Crystal & Space group & Case & Functional & Remark & Result \\
\hline
Mg2Cu & Fddd & (010) surface, 6.7 Å film & DFT (PBEsol) & doubtful & mean density of states in a window of roughly ±0.2 eV centred on E$_F$ 0.522 states/eV per atom \\
claudetite (As2O3) & P21/c & sheet, 1 layer & PBE+D3(BJ) & - & energy of cleavage 0.30 J/m² \\
Mg3ZnO4 & R-3m & neutral O interstitial, 32-atom cell, from the pure elements & WC & doubtful: it includes the strain energy of another functional's geometry & formation energy E$_f$ 2.18 eV \\
CsSrCl3 & Cmcm & (110) surface, 12.4 Å film & HSE06@PBE & - & E$_{vac}$ − E$_{VBM}$ 7.70 eV \\
Nb3 Ta1 & Fm-3m & - & DFT (PBE) & - & ρ$_{calc}$ 10.52 g/cm3; average distance from each atom to its closest neighbor 2.867 Å; unit cell dimension a 6.621 Å; mean interatomic distance between niobium and its 8 nearest neighbouring atoms 2.867 Å; mean interatomic distance between tantalum and its 8 nearest neighbouring atoms 2.867 Å \\
Al1 N2 Sc1 & P3m1 & (11-20)-oriented surface, film thickness 6.7 Å & hybrid DFT (HSE06) & - & calculated minimum vertical band gap 3.264 eV \\
Al1 As4 B6 In1 P4 & P1 & - & DFT (PBE) & doubtful: it includes the strain energy of another functional's geometry & energy relative to the composition-weighted average of B$_3$AlP$_2$As$_2$ and B$_3$InP$_2$As$_2$ in their Cm forms 9.782 meV/atom \\
Ge1 Mo1 Si7 W3 & Pmm2 & neutral Si vacancy (site 4 of 5), 24-atom simulation cell, with respect to the elemental phases & DFT (PBEsol) & - & formation energy E$_f$ 2.93 eV \\